crystal, case, functional, remark, "gain in integrated IR intensity per cell, taken as that of one line of matching height [km/mol]"
α-cristobalite SiO2(101) with 4.9 single silanols per nm², "gain peak (mostly the symmetric C-H stretch of CH3 bonded to N) in the infrared difference spectrum (after less before, reacting groups only, field normal to the surface, 20 cm-1 line width) of the step Zr-O-H* + Hf(NMe2)4 → Zr-O-Hf(NMe2)3* + HNMe2 (earlier: ZrCl4 binds at O-H and loses Cl as HCl, then H2O replaces the grafted group's Cl with OH, releasing HCl (three times)), 1.6 nm² cell", r2SCAN+rVV10, not checked against measurements; the product may have lower forms, 180